Computed values

- tetragonal HfZrHg2 (P4mm, no. 99): HSE06 (remark: without LO-TO splitting) maximum zone-center phonon frequency (no LO-TO splitting) 172 cm^-1
- rhombohedral La2AgAu (R-3m, no. 166): PBEsol c-axis resistivity scaling figure of merit (ρ0λ) 9.405 10⁻¹⁶ Ω m²
- tetragonal CuPO2 (I-42d, no. 122): HISS (remark: doubtful: it relaxed to a cell whose proportions differ from the given one's by over 8%) mean atomic volume 12.0 Å^3/atom
- orthorhombic Au2In (Cmcm, no. 63): MACE-MPA-0 (machine-learned potential) (remark: doubtful: it relaxed to a cell whose proportions differ from the given one's by over 8%) enthalpy of formation -0.13 eV/atom
- tetragonal TaRh4Al5 (P4/mmm, no. 123): LDA (remark: doubtful: it includes the strain energy of another functional's geometry) enthalpy of formation -0.92 eV/atom
- tetragonal MgS (P42/mnm, no. 136), under biaxial strain of -1% in the (110) plane: r2SCAN unit-cell parameter a 6.810 Å, unit-cell edge length c 4.019 Å, ρ_calc 2.009 g/cc, mean NN distance 2.416 Å, min. S–1NN distance 2.411 Å, first-shell S bond distance (max.) 2.459 Å [experimental value: unstrained MgS (cubic, Fm-3m): density 2.68 g/cm³ (theoretical density)]
- monoclinic PbSnSSe (C2/m, no. 12): LDA (remark: doubtful: the k-points may have missed a band edge, or a crossing of bands) calculated min. direct gap 0.423 eV
- zinc-blende SiGe: PBEsol isotropic average of the lattice thermal conductivity tensor at 300 K 113.5 W m-1 K-1, lattice thermal conductivity (κxx + κyy + κzz)/3 at 300 K with one isotope per element 155.8 W m-1 K-1
- NaLi2ScP2 (P-3m1): HSEsol calculated band-gap energy 0.84 eV
- cubic CoNi7 (Fm-3m, no. 225), with the lattice vectors of CoIr7: TM calculated band-gap energy 0.00 eV
- monoclinic CuHg2InTe4 (Cm, no. 8), under biaxial strain of +2.4% in the (010) plane: r2SCAN lowest zone-center optical phonon frequency (negative if imaginary) 21.18 cm^-1
- tetragonal Zr2TiNbN4 (I4/mmm, no. 139): r2SCAN mean atomic volume 11.2 Å^3/atom
- Lu2SiS (R-3m): r2SCAN ρ_calc 7.920 g/cc, mean NN distance 2.771 Å, unit-cell parameter a 3.919 Å, unit-cell edge length c 19.40 Å, average distance from the Lu site to its 6 nearest neighbors 2.781 Å
- cubic ZrIrAuAl (F-43m, no. 216): HSE06 density of electronic states g(E) within roughly 0.2 eV on either side of the Fermi level 0.458 states/eV per atom, average Fermi velocity 5.842 10⁵ m/s
- monoclinic Ca2Hf3O8 (C2/m, no. 12), +0.75% [100]/[010] shear strain: r2SCAN (remark: without LO-TO splitting) maximum zone-center phonon frequency (no LO-TO splitting) 661 cm^-1
- tetragonal LaPtGa3 (I4mm, no. 107): PBEsol bulk modulus B0 99 GPa
- trigonal HfW2AlN4 (P3m1, no. 156): r²SCAN+SOC density of electronic states g(E) within roughly 0.2 eV on either side of the Fermi level 0.535 states/eV per atom
- tetragonal SrTi2Ir3 (P4/mmm, no. 123): r2SCAN ρ_calc 12.15 g/cc, mean NN distance 2.685 Å, unit-cell parameter a 3.091 Å, unit-cell edge length c 10.87 Å, average distance from the Sr site to its 12 nearest neighbors 3.206 Å
- tetragonal Co3Al2Si (P4/mmm, no. 123): BEEF-vdW mean atomic volume 11.4 Å^3/atom
- triclinic InFeF6 (P-1, no. 2), ε_[11-20] = -0.5%, uniaxial: SevenNet-l3i5 (machine-learned potential) max. Γ phonon freq. (computed cell) 610.4 cm^-1, E_strained − E_unstrained 0.032 meV per atom, applied uniaxial stress (σ > 0 for tension) -0.136 GPa
- monoclinic Hg2CdSTe2 (Cm, no. 8): PBEsol lowest zone-center optical phonon frequency (negative if imaginary) 22.47 cm^-1
- hexagonal Nb4ZnC2S (P-6m2, no. 187): PBEsol c33 255.4 GPa, c44 121.4 GPa, Poisson's ratio νH in the Hill approximation 0.256, longitudinal sound velocity vl (polycrystalline) 6.672 km/s, vt (polycrystal) 3.819 km/s, Debye temperature from elastic constants 526.9 K
- tetragonal TiAu3In2 (P4/mmm, no. 123): AM05 magnetic moment 0.12 μ_B/atom
- tetragonal Rb2SF4Br2 (I4/mmm, no. 139): SevenNet-l3i5 (machine-learned potential) polycrystalline shear modulus in the Voigt-Reuss-Hill approximation 3.90 GPa, VRH Young's modulus 10.63 GPa, c11 24.88 GPa, c12 5.59 GPa, c13 9.39 GPa, c33 17.98 GPa